First-principles data

PET-MAD, harmonic, on a structure that the potential relaxed and DFT didn't predicts that Ba2Al2Te5 in Pbca, #61 has a frequency of the softest zone-centre optic mode with a machine-learning interatomic potential (negative when imaginary) of 30 cm-1, a highest Γ-point phonon frequency without LO-TO splitting (machine-learning potential) of 357 cm-1, a lowest cell-doubling zone-boundary phonon frequency (MLIP, imaginary modes shown as negative) of 30 cm-1, a wavenumber of the largest imaginary mode from a machine-learned force field (written as negative, 0 if absent) of 0 cm-1, a highest phonon wavenumber calculated with a machine-learning force field of 357 cm-1 and a mean phonon frequency ⟨ω⟩ (MLIP) of 129 cm-1.

PET-MAD, harmonic, on a structure that the potential relaxed and DFT didn't predicts that ZrMo2N4 in Pbcm, #57 has a frequency of the softest zone-centre optic mode with a machine-learning interatomic potential (negative when imaginary) of 49 cm-1, a highest Γ-point phonon frequency without LO-TO splitting (machine-learning potential) of 786 cm-1, a lowest cell-doubling zone-boundary phonon frequency (MLIP, imaginary modes shown as negative) of 32 cm-1, a wavenumber of the largest imaginary mode from a machine-learned force field (written as negative, 0 if absent) of 0 cm-1, a highest phonon wavenumber calculated with a machine-learning force field of 786 cm-1 and a mean phonon frequency ⟨ω⟩ (MLIP) of 425 cm-1.

PET-MAD, harmonic, on a structure that the potential relaxed and DFT didn't gives Sc3GaO4 in P-3, #147 a frequency of the softest zone-centre optic mode with a machine-learning interatomic potential (negative when imaginary) of -26 cm-1, a highest Γ-point phonon frequency without LO-TO splitting (machine-learning potential) of 691 cm-1, a lowest cell-doubling zone-boundary phonon frequency (MLIP, imaginary modes shown as negative) of -26 cm-1, a wavenumber of the largest imaginary mode from a machine-learned force field (written as negative, 0 if absent) of -26 cm-1 and a highest phonon wavenumber calculated with a machine-learning force field of 691 cm-1.

a learned potential, harmonic, on a structure that the potential relaxed and DFT didn't gives Nb5B3 in Amm2, #38 a frequency of the softest zone-centre optic mode with a machine-learning interatomic potential (negative when imaginary) of 33 cm-1, a highest Γ-point phonon frequency without LO-TO splitting (machine-learning potential) of 660 cm-1, a lowest cell-doubling zone-boundary phonon frequency (MLIP, imaginary modes shown as negative) of 16 cm-1, a wavenumber of the largest imaginary mode from a machine-learned force field (written as negative, 0 if absent) of 0 cm-1, a highest phonon wavenumber calculated with a machine-learning force field of 660 cm-1 and a mean phonon frequency ⟨ω⟩ (MLIP) of 334 cm-1.

PET-MAD, harmonic, on a structure that the potential relaxed and DFT didn't gives GeTa2Te6 in P1, #1 a frequency of the softest zone-centre optic mode with a machine-learning interatomic potential (negative when imaginary) of 6 cm-1, a highest Γ-point phonon frequency without LO-TO splitting (machine-learning potential) of 204 cm-1, a lowest cell-doubling zone-boundary phonon frequency (MLIP, imaginary modes shown as negative) of 3 cm-1, a wavenumber of the largest imaginary mode from a machine-learned force field (written as negative, 0 if absent) of 0 cm-1, a highest phonon wavenumber calculated with a machine-learning force field of 207 cm-1 and a mean phonon frequency ⟨ω⟩ (MLIP) of 115 cm-1.

PET-MAD, harmonic, on a structure that the potential relaxed and DFT didn't gives Rb2CuVO4 in P2_1/m, #11 a frequency of the softest zone-centre optic mode with a machine-learning interatomic potential (negative when imaginary) of 47 cm-1, a highest Γ-point phonon frequency without LO-TO splitting (machine-learning potential) of 885 cm-1, a lowest cell-doubling zone-boundary phonon frequency (MLIP, imaginary modes shown as negative) of 25 cm-1, a wavenumber of the largest imaginary mode from a machine-learned force field (written as negative, 0 if absent) of 0 cm-1, a highest phonon wavenumber calculated with a machine-learning force field of 922 cm-1 and a mean phonon frequency ⟨ω⟩ (MLIP) of 296 cm-1.

PET-MAD, harmonic, on a structure that the potential relaxed and DFT didn't predicts that ZnHfN in Pc has a frequency of the softest zone-centre optic mode with a machine-learning interatomic potential (negative when imaginary) of -23 cm-1, a highest Γ-point phonon frequency without LO-TO splitting (machine-learning potential) of 652 cm-1, a lowest cell-doubling zone-boundary phonon frequency (MLIP, imaginary modes shown as negative) of -45 cm-1, a wavenumber of the largest imaginary mode from a machine-learned force field (written as negative, 0 if absent) of -45 cm-1 and a highest phonon wavenumber calculated with a machine-learning force field of 659 cm-1.

PET-MAD, harmonic, on a structure that the potential relaxed and DFT didn't predicts that LaBiSbO6 in P2_1/c, #14 has a frequency of the softest zone-centre optic mode with a machine-learning interatomic potential (negative when imaginary) of 47 cm-1, a highest Γ-point phonon frequency without LO-TO splitting (machine-learning potential) of 767 cm-1, a lowest cell-doubling zone-boundary phonon frequency (MLIP, imaginary modes shown as negative) of 32 cm-1, a wavenumber of the largest imaginary mode from a machine-learned force field (written as negative, 0 if absent) of 0 cm-1, a highest phonon wavenumber calculated with a machine-learning force field of 776 cm-1 and a mean phonon frequency ⟨ω⟩ (MLIP) of 327 cm-1.

PET-MAD, harmonic, on a structure that the potential relaxed and DFT didn't gives SrAu5Al2As in Pmmn, #59 a frequency of the softest zone-centre optic mode with a machine-learning interatomic potential (negative when imaginary) of 14 cm-1, a highest Γ-point phonon frequency without LO-TO splitting (machine-learning potential) of 292 cm-1, a lowest cell-doubling zone-boundary phonon frequency (MLIP, imaginary modes shown as negative) of 6 cm-1, a wavenumber of the largest imaginary mode from a machine-learned force field (written as negative, 0 if absent) of 0 cm-1, a highest phonon wavenumber calculated with a machine-learning force field of 312 cm-1 and a mean phonon frequency ⟨ω⟩ (MLIP) of 118 cm-1.

PET-MAD, harmonic, on a structure that the potential relaxed and DFT didn't predicts that Y3CuO5 in P2_1/m, #11 has a frequency of the softest zone-centre optic mode with a machine-learning interatomic potential (negative when imaginary) of 13 cm-1, a highest Γ-point phonon frequency without LO-TO splitting (machine-learning potential) of 732 cm-1, a lowest cell-doubling zone-boundary phonon frequency (MLIP, imaginary modes shown as negative) of 6 cm-1, a wavenumber of the largest imaginary mode from a machine-learned force field (written as negative, 0 if absent) of 0 cm-1, a highest phonon wavenumber calculated with a machine-learning force field of 732 cm-1 and a mean phonon frequency ⟨ω⟩ (MLIP) of 309 cm-1.

PET-MAD, harmonic, on a structure that the potential relaxed and DFT didn't predicts that Cu5Si3 in P2_1/m, #11 has a frequency of the softest zone-centre optic mode with a machine-learning interatomic potential (negative when imaginary) of 21 cm-1, a highest Γ-point phonon frequency without LO-TO splitting (machine-learning potential) of 477 cm-1, a lowest cell-doubling zone-boundary phonon frequency (MLIP, imaginary modes shown as negative) of 8 cm-1, a wavenumber of the largest imaginary mode from a machine-learned force field (written as negative, 0 if absent) of 0 cm-1, a highest phonon wavenumber calculated with a machine-learning force field of 477 cm-1 and a mean phonon frequency ⟨ω⟩ (MLIP) of 211 cm-1.

PET-MAD, harmonic, on a structure that the potential relaxed and DFT didn't predicts that InBS3 in P6_1, #169 has a frequency of the softest zone-centre optic mode with a machine-learning interatomic potential (negative when imaginary) of 50 cm-1, a highest Γ-point phonon frequency without LO-TO splitting (machine-learning potential) of 726 cm-1, a lowest cell-doubling zone-boundary phonon frequency (MLIP, imaginary modes shown as negative) of 29 cm-1, a wavenumber of the largest imaginary mode from a machine-learned force field (written as negative, 0 if absent) of 0 cm-1, a highest phonon wavenumber calculated with a machine-learning force field of 744 cm-1 and a mean phonon frequency ⟨ω⟩ (MLIP) of 307 cm-1.

PET-MAD, harmonic, on a structure that the potential relaxed and DFT didn't gives In2Mo2O9 in P2_1/m, #11 a frequency of the softest zone-centre optic mode with a machine-learning interatomic potential (negative when imaginary) of 36 cm-1, a highest Γ-point phonon frequency without LO-TO splitting (machine-learning potential) of 969 cm-1, a lowest cell-doubling zone-boundary phonon frequency (MLIP, imaginary modes shown as negative) of 20 cm-1, a wavenumber of the largest imaginary mode from a machine-learned force field (written as negative, 0 if absent) of 0 cm-1, a highest phonon wavenumber calculated with a machine-learning force field of 987 cm-1 and a mean phonon frequency ⟨ω⟩ (MLIP) of 370 cm-1.

PET-OMat, harmonic, on a structure that the potential relaxed and DFT didn't predicts that Na4WSe4S in P2_1, #4 has a frequency of the softest zone-centre optic mode with a machine-learning interatomic potential (negative when imaginary) of -20 cm-1, a highest Γ-point phonon frequency without LO-TO splitting (machine-learning potential) of 456 cm-1, a lowest cell-doubling zone-boundary phonon frequency (MLIP, imaginary modes shown as negative) of -18 cm-1, a wavenumber of the largest imaginary mode from a machine-learned force field (written as negative, 0 if absent) of -20 cm-1 and a highest phonon wavenumber calculated with a machine-learning force field of 459 cm-1.

PET-MAD, harmonic, on a structure that the potential relaxed and DFT didn't gives Ag2Hg2GeO5 in C2, #5 a frequency of the softest zone-centre optic mode with a machine-learning interatomic potential (negative when imaginary) of 55 cm-1, a highest Γ-point phonon frequency without LO-TO splitting (machine-learning potential) of 735 cm-1, a lowest cell-doubling zone-boundary phonon frequency (MLIP, imaginary modes shown as negative) of 36 cm-1, a wavenumber of the largest imaginary mode from a machine-learned force field (written as negative, 0 if absent) of 0 cm-1, a highest phonon wavenumber calculated with a machine-learning force field of 744 cm-1 and a mean phonon frequency ⟨ω⟩ (MLIP) of 273 cm-1.

a learned potential, harmonic, on a structure that the potential relaxed and DFT didn't gives MgMo2Se7 in P1 a frequency of the softest zone-centre optic mode with a machine-learning interatomic potential (negative when imaginary) of 7 cm-1, a highest Γ-point phonon frequency without LO-TO splitting (machine-learning potential) of 365 cm-1, a lowest cell-doubling zone-boundary phonon frequency (MLIP, imaginary modes shown as negative) of -17 cm-1, a wavenumber of the largest imaginary mode from a machine-learned force field (written as negative, 0 if absent) of -17 cm-1 and a highest phonon wavenumber calculated with a machine-learning force field of 399 cm-1.

PET-MAD, harmonic, on a structure that the potential relaxed and DFT didn't gives In2Sn2O5 in P2_1/c, #14 a frequency of the softest zone-centre optic mode with a machine-learning interatomic potential (negative when imaginary) of 13 cm-1, a highest Γ-point phonon frequency without LO-TO splitting (machine-learning potential) of 643 cm-1, a lowest cell-doubling zone-boundary phonon frequency (MLIP, imaginary modes shown as negative) of 7 cm-1, a wavenumber of the largest imaginary mode from a machine-learned force field (written as negative, 0 if absent) of 0 cm-1, a highest phonon wavenumber calculated with a machine-learning force field of 658 cm-1 and a mean phonon frequency ⟨ω⟩ (MLIP) of 288 cm-1.

PET-MAD, harmonic, on a structure that the potential relaxed and DFT didn't gives CoWBO6 in C2, #5 a frequency of the softest zone-centre optic mode with a machine-learning interatomic potential (negative when imaginary) of 14 cm-1, a highest Γ-point phonon frequency without LO-TO splitting (machine-learning potential) of 1550 cm-1, a lowest cell-doubling zone-boundary phonon frequency (MLIP, imaginary modes shown as negative) of 4 cm-1, a wavenumber of the largest imaginary mode from a machine-learned force field (written as negative, 0 if absent) of 0 cm-1, a highest phonon wavenumber calculated with a machine-learning force field of 1557 cm-1 and a mean phonon frequency ⟨ω⟩ (MLIP) of 485 cm-1.

PET-MAD, harmonic, on a structure that the potential relaxed and DFT didn't predicts that MgSi5 in P31m, #157 has a frequency of the softest zone-centre optic mode with a machine-learning interatomic potential (negative when imaginary) of 34 cm-1, a highest Γ-point phonon frequency without LO-TO splitting (machine-learning potential) of 507 cm-1, a lowest cell-doubling zone-boundary phonon frequency (MLIP, imaginary modes shown as negative) of 17 cm-1, a wavenumber of the largest imaginary mode from a machine-learned force field (written as negative, 0 if absent) of 0 cm-1, a highest phonon wavenumber calculated with a machine-learning force field of 507 cm-1 and a mean phonon frequency ⟨ω⟩ (MLIP) of 300 cm-1.

PET-OMat, harmonic, on a structure that the potential relaxed and DFT didn't predicts that Fe3SnSi in Pmm2, #25 has a frequency of the softest zone-centre optic mode with a machine-learning interatomic potential (negative when imaginary) of -13 cm-1, a highest Γ-point phonon frequency without LO-TO splitting (machine-learning potential) of 400 cm-1, a lowest cell-doubling zone-boundary phonon frequency (MLIP, imaginary modes shown as negative) of -16 cm-1, a wavenumber of the largest imaginary mode from a machine-learned force field (written as negative, 0 if absent) of -16 cm-1 and a highest phonon wavenumber calculated with a machine-learning force field of 406 cm-1.

PET-MAD, harmonic, on a structure that the potential relaxed and DFT didn't predicts that Zn3SnO5 in Pmn2_1, #31 has a frequency of the softest zone-centre optic mode with a machine-learning interatomic potential (negative when imaginary) of 36 cm-1, a highest Γ-point phonon frequency without LO-TO splitting (machine-learning potential) of 701 cm-1, a lowest cell-doubling zone-boundary phonon frequency (MLIP, imaginary modes shown as negative) of 18 cm-1, a wavenumber of the largest imaginary mode from a machine-learned force field (written as negative, 0 if absent) of 0 cm-1, a highest phonon wavenumber calculated with a machine-learning force field of 717 cm-1 and a mean phonon frequency ⟨ω⟩ (MLIP) of 337 cm-1.